| formula | case | method | remark | valence-band maximum (VBM) vs. vacuum above the slab [eV] | energy of the conduction band bottom with the top-side vacuum level set to zero [eV] |
|---|---|---|---|---|---|
| bilayer of GaSe-type Ga2SSe (S-Ga-Ga-Se from the bottom) on PtSe2 in AbC BaaB stacking | site letters run upward, cations lowercase and anions uppercase, layers constrained to equal in-plane lattice constants | DFT (LDA) | not checked against measurements | -5.353 | -4.209 |
| a bilayer of WSiGeN4 (N-Si-N-W-N-Ge-N from the bottom) on WSiGeN4 (N-Ge-N-W-N-Si-N from the bottom) in AbBcBbA BaAcAaB stacking | sites lettered from the bottom, anions in capitals | DFT (LDA) | not checked against measurements | -5.631 | -4.033 |
| monolayer GaS on a polar monolayer of α-In2Se3-type Ga2Te3 | 2×2 on √3×√3 cells, rotated by 30°, the polar layer strained to fit, the polar layer's dipole towards GaS, which lies on its fourfold side | optB86b-vdW | not checked against measurements | -4.602 | -4.381 |
| AbC AbC-stacked SnSSe/HfSe₂ heterobilayer with SnSSe on top, ordered S-Sn-Se from the bottom | site letters run upward, cations lowercase and anions uppercase, layers constrained to equal in-plane lattice constants | optB86b-vdW | not checked against measurements | -5.464 | -5.255 |
| an NbOI2-type monolayer of NbOI2 | at +2% strain along the halogen-bridged axis with the other axis held, relaxed from a polar start | DFT-PBEsol | not checked against measurements | -5.206 | -4.613 |
| single-layer α-In₂Se₃-structured Ga₂Se₂Te with atomic planes Se/Ga/Te/Ga/Se from the bottom up | relaxed from a polar start, tetrahedral metal below and octahedral metal above | DFT (LDA) | not checked against measurements; rough, as the gap is nearly or fully closed; the polar form is unstable; another form is lower than the polar one | -5.045 | -5.270 |
| bilayer of GaSe-type GaInS2 (S-Ga-In-S from the bottom) on SnSe2 in AbC BaaB stacking | site letters run upward, cations lowercase and anions uppercase, layers constrained to equal in-plane lattice constants | rev-vdW-DF2 | not checked against measurements | -6.330 | -5.726 |
| a CuInP2S6-type monolayer of CuInP2Se6 | at +2% biaxial strain, relaxed from a polar start, dipole pointing up | DFT (LDA) | not checked against measurements | -5.693 | -4.794 |